First-principles data

Calculations on K2AuGaI6 (P4/mmm) with SevenNet-0 (machine-learned potential) yield an average volume per atom of 40 Å^3/atom.

Calculations on hexagonal CoWGe (P-62m) ((0001)-layered antiferromagnetic order) with PBEsol (remark: doubtful: it includes the strain energy of another functional's geometry) yield a relative energy (reference: run with ferromagnetic initial moments) of 22.67 meV per Co atom.

With PBEsol, we obtain for hexagonal AlTi6SiC4 (P-6m2) an average volume per atom of 12 Å^3/atom.

Calculations on orthorhombic ZnMg3Se4 (Cmmm) with PBE+D3 yield a lowest zone-center optical phonon frequency (negative if imaginary) of 45.65 cm^-1.

Calculations on rhombohedral SnPbSe2 (R-3m) with PET-OMAD-S (machine-learned potential) yield an average volume per atom of 27 Å^3/atom.

Calculations on trigonal GaInN2 (P3m1) with PBE yield a formation enthalpy of -0.1 eV/atom.

With PBE+D4, we obtain for α-gold monoselenide (input structure: variant 2 in space group C2/m) a density of states N(E) averaged over approximately E_F ± 0.2 eV of 0.181 states/eV per atom and an energy relative to the C2/m (form 1) phase of 14.45 meV per atom.

With SCAN, we obtain for trigonal ScBN2 (P3m1) a formation enthalpy of -0.8 eV/atom.